Simulation summary

3R-like WSi2N4 homobilayer with the stacking sequence AbBcBbA BcCaCcB, under a vertical pressure of 8 GPa, sites lettered from the bottom, anions in capitals / LDA (remark: not checked against measurements) / vacuum-aligned VBM (upper-side vacuum) -4.734 eV / conduction band edge Ec relative to the vacuum level on the upper side -3.215 eV